Q: What does HISS give for an As dangling bond (backed by one As, one Ga and one In) with added Cl near the interface of Al2O3 on As-terminated In0.5Ga0.5As(001) (1.3 Å into the In0.5Ga0.5As from interface 2, the lower As-terminated (001) face of In0.5Ga0.5As against Al2O3) (remark: one site in one model; a lower structure may be missing; the passivant doesn't stay bonded at the defect; the defect moves or rebonds away from this site; the same calculation in HSE06 missed its lab check)?
A: The thermodynamic charge-state transition energy (-1/-2) from the valence band top of In0.5Ga0.5As is 0.66 eV.